Calculated properties

compound & symmetry & case & functional & Sb isomer shift relative to InSb [mm/s] & signed quadrupole coupling constant (QCC) of Sb [mm/s] & V_zz at the Sb nucleus [×10²¹ V/m²] & EFG asymmetry parameter η at the Sb site \\
\hline
Sr2KSbBr8 & #10 & 121Sb Mössbauer spectrum & r2SCAN+rVV10 & -9.81 & -2.78 & 6.34 & 0.11 \\
Ni4Sr2SbAs3 & #115 & 121Sb Mössbauer spectrum & DFT (r2SCAN) & 0.30 & 10.46 & -23.8 & 0.00 \\
AuSbSe & #7 & 121Sb Mössbauer spectrum & r2SCAN+rVV10 & -2.69 & -11.24 & 25.6 & 0.69 \\
lanthanum rhodium antimonide LaRh5Sb2 & #71 & 121Sb Mössbauer spectrum & DFT (r2SCAN) & 2.32 & -5.31 & 12.1 & 0.27 \\
calcium gold antimonide CaAuSb & #186 & 121Sb Mössbauer spectrum & DFT (r2SCAN) & 1.26 & 5.66 & -12.9 & 0.00 \\
ZnBa2SbN & #11 & 121Sb Mössbauer spectrum & r2SCAN+rVV10 & 1.20 & -3.68 & 8.40 & 0.88 \\
Bi4SbS7 & Cm & 121Sb Mössbauer spectrum & r2SCAN+rVV10 & -7.38 & -3.53 & 8.04 & 0.50 \\
platinum zinc antimonide Pt9ZnSb2 & #123 & 121Sb Mössbauer spectrum & DFT (r2SCAN) & 0.61 & -0.87 & 1.98 & 0.00 \\